Q: What does PBEsol give for substitutional Cu on the Nb site at the 1/2⟨111⟩ screw dislocation in Nb in Im3̄m (b = 1/2⟨111⟩, ξ ∥ ⟨111⟩, defect repeated periodically every 8.5 Å along the line)?
A: The distance from Cu to its nearest atom (in the bulk) is 2.80 Å and the Löwdin charge of Cu (in the bulk) is 0.63 e.